Computed values

Q: What does r2SCAN+D4 give for hexagonal zirconium tribromide (space group P63/mcm)?
A: The average volume per atom is 31.7 A^3/atom.

Q: What does r2SCAN give for ThAl3C (space group Cmcm)?
A: The flat-surface solar absorptance is 35 %, the plasmonic quality factor −ε1/ε2 at 532 nm is 0.28, the reflectivity R(λ = 532 nm) is 61 %, the visible light transmittance of a film 10 nm thick is 20 %, the polarization-dependent reflectance difference (532 nm) is 14 points and the second-highest principal plasma energy divided by the highest is 0.89.